Calculated properties

Within r2SCAN, the N_O-Sr_Hf complex in monoclinic hafnium dioxide (most stable configuration of each charge state) (remark: not checked against measurements) is found to have a lowest principal value of the elastic dipole tensor for q = +3, E_F = E_VBM (positive = expansive) of 10.3 eV, a middle eigenvalue of the elastic dipole tensor, charge state +3, E_F at the valence band maximum (positive for lattice expansion) of 21.6 eV and a largest elastic dipole eigenvalue at charge +3, Fermi energy at the valence-band maximum (positive if the lattice expands) of 26.6 eV.
An In atom (with a share of the trapped electrons; neighbours O at 2.15 and 2.55 Å; H at 2.34 Å; nearest metal Zn at 2.95 Å; 2.34 Å from the defect) at an O vacancy with one H 3.7 Å away (charge -1; as H on metal; the missing O was bonded to 1 In, 1 Ga and 1 Zn; the metals nearest to the vacant site are In at 2.2 Å, In at 2.6 Å, Ga at 3.3 Å, Zn at 3.6 Å and Ga at 3.8 Å) in In-Ga-Zn oxide (amorphous, 2:1:1 metal atomic ratio) was studied in HSE06 on r2SCAN geometries (remark: such values missed their lab check, which had only other elements; a learned potential made the glass; it may ionize in a larger cell; metals trap two of the electrons, and in HSE06 such forms are almost never as stable as charge +1; includes a lasting rearrangement of the glass), where its C_Q (e²qQ/h) of ¹¹⁵In equals -391 MHz and its asymmetry parameter of the nuclear quadrupole interaction equals 0.08.
Within PBEsol on HSE06 geometries, Be_Si in beta-carborundum (3C polytype, charge -1, spin 1/2, about C3v symmetry, nucleus: Si with 4 C at 1.86 to 1.90 Å, 1.86 Å from the atom with the most spin, mean of 3 alike) is found to have a net spin within the atom's Voronoi cell of 0.009 electrons.
Within r2SCAN, an O atom (bonded to 3 Ga; 2.82 Å from the defect) at an O vacancy with one H 3.4 Å away (charge +1; as H on metal; the missing O was bonded to 2 Ga and 1 Zn; the metals nearest to the vacant site are Ga at 1.7 Å, Ga at 2.0 Å, Zn at 2.1 Å, Ga at 3.3 Å and Zn at 3.4 Å) in Ga-Zn-O in the amorphous phase (Ga:Zn at. ratio 2:1) (remark: not checked against measurements; a learned potential made the glass; without the cell's charged background, about 0.2 eV higher per unit of positive charge; with the core hole its sign may differ) is found to have an O 1s BE shift (initial state only) vs. mean O BE of the defect-free film of -0.11 eV and an initial-state chemical shift of the O 1s XPS binding energy from the same atom's defect-free value of -0.48 eV.
Within RPBE//r2SCAN+rVV10, the reaction SiH4 → SiH3* + H* (dissociative adsorption) on bare α-Al2O3(0001) (1.37 nm² surface cell) (remark: not checked against measurements) is found to have a reactant adsorption energy (negative if bound) of -0.03 eV and a ΔE from isolated reactants to the product in its lowest-energy configuration found of -0.36 eV.
Within HSE06, Be on Ga's site next to a vacancy of As in CuAu-I ordered InGaAs2 [P-4m2] (an ordered alloy, in its lowest form at each charge) (remark: not checked against measurements) is found to have a formation energy change ΔE_form of the defect in charge state 0 for a -1.5% hydrostatic change in cell volume of -139 meV, a formation energy change ΔE_form of the defect in charge state 0 for a +1.5% hydrostatic change in cell volume of 121 meV, a strain-induced shift in formation energy under -2% in-plane biaxial strain on (001), charge state q = 0 of -288 meV, a strain-induced shift in formation energy under +2% in-plane biaxial strain on (001), charge state q = 0 of 217 meV, a formation enthalpy change of the defect in charge state 0 with uniaxial loading along the tetragonal-cell [100] direction to -1% strain, preferred orientation of -144 meV and a formation enthalpy change of the defect in charge state 0 with uniaxial loading along the tetragonal-cell [100] direction to +1% strain, preferred orientation of -24 meV.
Within r2SCAN+rVV10 with HSE06 band edges, S on Se's site in rhombohedral Bi2Se3 [R-3m] (on the 3a site with 6 Bi neighbours at a mean 3.07 Å) (remark: this method missed its lab check) is found to have an only stable charge state of 0.00 e.
Within r2SCAN on HSE06 geometries, the Cl_O-H_i complex in monoclinic zirconium oxide (charge +1, spin 1/2, on the O site with 3 Zr at a mean 2.09 Å, about C1 symmetry, nucleus: Zr with 6 O at 2.11 to 2.27 Å and 1 Cl at 2.44 Å, with the most spin) (remark: hardly checked against measurements for such a metal; this charge is never the stable one; much of the isotropic part may be the PAW potential's error; the isotropic part is numerically unsure by about 3 MHz; the orbital term is left out, and may be large; the isotropic part lacks core polarization; in a test radical the isotropic part was over 25% off the all-electron value) is found to have an isotropic ⁹¹Zr HFCC of 70.1 MHz.
Within r2SCAN+rVV10, a short-circuited Mo(110)/Hf0.5Zr0.5O2(001)/Mo(110) capacitor with a polar Pca2_1 film (8 cation planes thick, ordered alloy, bcc Mo strained to fit the film, abrupt single-domain model, polarization counted from cubic fluorite, with V in place of all the outermost cations and 1/2 O added for each outermost cation at its top interface, polarized toward the top interface, at the interface that the polarization points away from) (remark: not checked against measurements) is found to have an out-of-plane separation Δz between the film's outermost cations and the electrode's terminating plane of 2.81 Å, a vertical buckling in the electrode's terminating layer at the interface of 0.27 Å, a Q_Bader/A of the electrode's nearer half of 3.17 e/nm², an avg. Bader charge, outermost film O of -1.24 e and a maximum protrusion of film oxygen beyond the film's outermost cations of 1.49 Å.
A surface Ru atom (bonded to 9 Ru, and to N and Zr of the adsorbate; 0.2 Å above the adsorbate-free surface's top heavy atom; one of 2 alike) beside intact adsorbed Zr(NEtMe)4 on bare Ru(0001) (coverage 0.63 per nm²) was studied in r2SCAN on r2SCAN+rVV10 geometries, where its ground-state Bader charge of Ru equals -0.06 e and its Bader charge of Ru with the core hole (hole charge included) equals -0.31 e.
TiBr4 + SiHCl → Ti(SiHBrCl)Br3 (insertion, gas phase) was studied in ωB97X-D3(BJ), where its d(Ti–Br) of the broken bond in the product equals 3.80 Å, its Ti–Br Mayer bond order in the product (broken bond) equals 0.06, its newly formed Ti–Si bond distance in the product equals 2.49 Å, its BO_Mayer(Ti–Si) of the new bond in the product equals 0.92, its newly formed Si–Br bond distance in the product equals 2.20 Å and its BO_Mayer(Si–Br) of the new bond in the product equals 1.16.
Within r2SCAN+rVV10, the reaction B(C2H5)3(g) + H* → B(C2H5)2* + C2H6(g) (exchange with a surface group; the molecule's C atom bonds to the surface group's H atom, and the rest of the molecule stays on the surface) at a surface In atom on H-covered InN(0001) (H on three top atoms in four, 1.30 nm² cell) (remark: not checked against measurements) is found to have an adsorption energy before reaction (negative if bound) of -0.72 eV, a reaction energy from separated reactants to separated products of -0.27 eV, a reaction energy from separated reactants to adsorbed products, before desorption of -0.45 eV and an E_des of the gaseous product of 0.19 eV.
the fragmentation of surface-bound Co(CO)3(NO) into Co(CO)2(NO) and CO adsorbates on Si-terminated CoSi2(111) after preadsorption of 8.1 × 10¹⁴ H atoms/cm² (1.12 nm² surface supercell) was studied in harmonic transition-state theory on rev-vdW-DF2 (remark: this method missed its lab check on clean surfaces' barriers; counts from the reactant's rearranged layer; the top may be too high, as its layer is in a higher form than the reactant's; any barrier to entering the layer is left out; may be too fast, as any rise to the separated fragments isn't counted), where its common logarithm of the reaction probability per surface collision from the gas phase at 300 °C, layer blocking not included equals -6.9.
the transition state of the gas-phase abstraction Ru(C6H6)(chd) + Br → Ru(cyclo[CH2CHCHCHCHCH])(C6H6) + HBr (doublet path; chd: 1,3-cyclohexadiene) was studied in ωB97X-D3(BJ), where its d(C–H) of the breaking bond equals 1.52 Å, its Mayer bond order of the breaking C–H bond equals 0.34, its Br-H distance (forming bond) equals 1.59 Å and its Mayer bond index for the forming Br-H bond equals 0.65.
An O atom (neighbours Ga at 1.83 Å (which has 4 O), In at 2.10 Å (6 O), In at 2.40 Å (5 O); 2.37 Å from the defect) at interstitial H (charge -1; as H on metal; nearest metals In at 1.9 Å, In at 2.0 Å, In at 2.3 Å, Ga at 3.2 Å and In at 3.3 Å) in In-Ga-O in the amorphous phase (In:Ga at. ratio 2:1) was studied in r2SCAN (remark: such values missed their lab check; a learned potential made the glass; usually not the lowest form at this charge), where its electric quadrupole coupling constant C_Q of the O-17 nucleus equals 4.79 MHz and its asymmetry parameter of the nuclear quadrupole interaction equals 0.61.
an interstitial Rh atom in Si-rich hydrogenated amorphous silicon nitride (a-SiN:H) containing 13 at.% H (charge q = 0, average of all cells) was studied in r2SCAN+rVV10 on r2SCAN geometries (remark: not checked against measurements; the glass is a bond-switching model), where its barrier to diffuse 10 Å from its lowest-energy site equals 2.68 eV.
Within HSE06, As on Si's site near the interface of SiO2 on Si(001) (model 3) (layer: amorphous SiO2, distance from interface 2: 1.6 Å, bonded atoms: 4 O) (remark: one site in one model) is found to have a total spin magnetic moment (q = 0) of 1 μ_B, a shortest bond length of the As atom, to O, charge state 0 of 1.757 Å, an IAO charge of the As atom, charge state 0 of 1.33 e and a largest atomic Hirshfeld spin population, on Si, charge state 0 of 0.49 μ_B.
Ru substituting for Al at the (211) twin boundary in θ-CuAl2 (2.71 solute atoms per nm²) was studied in PBEsol + Landauer transport (remark: the same calculation in r2SCAN missed its lab check on pure metals' clean boundaries; may include another fault beside the boundary; may not be converged), where its change in specific resistance relative to the clean grain boundary equals 0.464 fΩ m², its areal resistance equals 1.33 fΩ m², its electron reflection coefficient R (mean) equals 56.8 % and its Landauer–Büttiker conductance per unit area equals 0.4268 ×10¹⁵ S/m².
Within r2SCAN, interstitial C in C [Fd-3m] (net spin 1 μB at charge -1 and 0 μB at charge -2, in a metastable form at charge -1) (remark: one charge would lose its carrier to a band; such barriers missed their lab check, and real ones can be far lower) is found to have a classical barrier to electron trapping by the defect in charge state -1, from configuration-coordinate curves of 0.04 eV and a ΔE_b for e⁻ capture (Marcus), initial charge state -1 of 0.04 eV.
The reaction GeCl3* + H* → GeCl2* + HCl(g) (elimination from an adsorbed fragment; the group's Cl leaves with the other site's H) at two bonded surface atoms (Si-GeCl3 and Si-H) on otherwise H-covered Si(110) (1.25 nm² cell) was studied in transition-state theory on HSE06-D3(BJ)//r2SCAN+rVV10 (remark: not checked against measurements; the saddle may be that of another motion), where its base-10 logarithm of the rate constant in s⁻¹ for crossing the activation barrier at 400 °C equals -3.2, its base-10 logarithm of the rate constant in s⁻¹ for crossing the activation barrier at 600 °C equals 0.9, its base-10 logarithm of the rate constant in s⁻¹ for crossing the activation barrier at 800 °C equals 3.4 and its base-10 logarithm of the rate constant in s⁻¹ for crossing the activation barrier at 1000 °C equals 5.1.
Within RPBE ΔSCF on r2SCAN+rVV10 geometries, a Cl atom (bonded to Zr, and to Co of the surface; one of 2 alike) of intact adsorbed ZrCl4 on bare Co(0001) (coverage 1.19 per nm²) (remark: not checked against measurements) is found to have a ΔBE(Cl 2p3/2) vs. Cl bonded to Zr in ZrCl4(g) (adsorbate-free surface work function Φ added) of -2.62 eV.
Within RPBE, one Co adatom on the Cu(100) surface biaxially compressed by 3% (remark: not checked against measurements) is found to have an E_d (hopping, easiest direction) of 0.511 eV and an exchange-mechanism migration barrier of the adatom at the surface of 0.923 eV.
Within LC-ωPBE-D3(BJ)/SMD//B3LYP-D4 with no outer waters, the aqueous equilibrium [VO(OH)3] + C4H6O6 ⇌ [VO(C4H4O6)(OH)(H2O)2] (ligand, in any protonation state: L-tartrate) (remark: not checked against measurements, and ωB97M-V/SMD's mean absolute error on binding constants is 9.3 log units) is found to have a common logarithm of the reaction equilibrium constant at 25 °C of -2.8.
a wurtzite Al0.67Sc0.33N(0001) film sandwiched between two Au(001) electrodes under short-circuit boundary conditions (single-domain ordered-alloy slab with 8 cation planes, minority cations forming zigzag chains, fcc gold strained to fit the slab, atomically abrupt interfaces) was studied in LDA on r2SCAN+rVV10 geometries (remark: not checked against measurements), where its out-of-plane electric field E_film (negative if opposed to the polarization P) equals -3.3 MV/cm.
Within ωB97X-D3(BJ), the product complex of the gas-phase silylation Ta((CH3)3CN)(N(CH3)2)3 + SiHCl3 → Ta((CH3)3CN)(N(CH3)2)2(SiCl3) + HN(CH3)2 (singlet) is found to have a H-N bond distance (bond that forms during the reaction) of 1.02 Å and a hydrogen-nitrogen bond order from Mayer analysis for the bond that the reaction forms of 0.92.
an O vacancy near the interface of amorphous La2O3 on amorphous HfO2 (1.5 Å into the amorphous La2O3 from interface 2, at a site bonded to 1 Hf + 2 La) was studied in r2SCAN (remark: one site in one model; shallow levels aren't counted; a lower structure may be missing), where its energetically favored charge state with the Fermi level at the top of the valence band of amorphous La2O3 equals 2 e and its stable charge state at the CBM of amorphous La2O3 equals 0.00 e.
antipolar Pbca-Hf0.5Zr0.5O2 with 3.12% of the host cations replaced by strontium and 1.56% of the oxygen sites left vacant to compensate (film constrained in plane to the (111) net of the polar phase, biaxially strained by 0%, own lowest-energy orientation, alloy modeled by one Zr16Hf15SrO63 SQS) was studied in r2SCAN+rVV10, where its mean Bader charge on Sr atoms equals 1.60 e, its mean Bader charge on Hf atoms equals 2.73 e, its mean Bader charge on Zr atoms equals 2.69 e and its mean Bader charge on O atoms equals -1.36 e.
the gas-phase protolysis Ga(CH3)2(NH2) + NH3 → Ga(CH3)(NH2)2 + CH4 was studied in transition-state theory with Eckart tunneling on r2SCAN-D4//ωB97X-D3(BJ) (remark: the same calculation in ωB97M-V missed its lab check on rates), where its log10 of the bimolecular rate constant in cm³/(molecule·s) at 100 °C (high-pressure limit) equals -23.3, its log10 of the bimolecular rate constant in cm³/(molecule·s) at 200 °C (high-pressure limit) equals -21.3, its log10 of the bimolecular rate constant in cm³/(molecule·s) at 300 °C (high-pressure limit) equals -19.8 and its log10 of the bimolecular rate constant in cm³/(molecule·s) at 400 °C (high-pressure limit) equals -18.7.
A C atom (bonded to 3 C, and to Ir of the surface) of intact adsorbed (1,3-cyclohexadiene)(methylcyclopentadienyl)iridium on clean Ir(111) (adsorption density 0.98 nm⁻²) was studied in r2SCAN ΔSCF on r2SCAN+rVV10 geometries (remark: not checked against measurements; partly dissociated, with a bond stretched by over 18%), where its core-level C 1s binding-energy shift (relative to C bonded to 3 C and Ir in gaseous Ir(MeCp)(chd), after adding the adsorbate-free surface's work function) equals -0.79 eV and its initial-state part of the C 1s shift (relative to C bonded to 3 C and Ir in gaseous Ir(MeCp)(chd), after adding the adsorbate-free surface's work function) equals 1.66 eV.
A Ga atom (bonded to 4 O at 1.82 to 1.92 Å; 2.3 Å from the defect's centre; 1.2 Å into the amorphous InGaZnO4 from the interface) at an O vacancy with added H and F (charge +2; 0.6 Å into the amorphous InGaZnO4 from the interface) in a stack of amorphous Al2O3 film on amorphous InGaZnO4 was studied in HSE06 (remark: one small model of the interface; includes a wider rearrangement of the stack; an unsure alignment), where its ground-state intrinsic atomic orbital (IAO) charge on the gallium atom equals 1.10 e.
Within binary-encounter-Bethe (BEB) theory on G0W0 levels//ωB97X-D3(BJ), gaseous SnH(NH2) (name: amidohydridotin) (remark: not checked against measurements) is found to have a rate coefficient for ionization by electron impact (Maxwell–Boltzmann distribution, k_BT_e = 2 eV) of 5.6e-16 m³/s, a rate coefficient for ionization by electron impact (Maxwell–Boltzmann distribution, k_BT_e = 3 eV) of 3.5e-15 m³/s, a rate coefficient for ionization by electron impact (Maxwell–Boltzmann distribution, k_BT_e = 5 eV) of 1.8e-14 m³/s and a rate coefficient for ionization by electron impact (Maxwell–Boltzmann distribution, k_BT_e = 10 eV) of 7.3e-14 m³/s.
interstitial H near the interface of HfO2/SiO2 on Si(001) (model 2) (0.6 Å into the Si from interface 4, the lower (001) face of Si against SiO2, bonded to 1 O at charge +1, bonded to 1 Hf + 1 Si at charge -1, Fermi level at the VBM of Si, against H2 molecules) was studied in r2SCAN (remark: one site in one model; not checked against measurements), where its defect formation energy in charge state 0 equals 1.43 eV.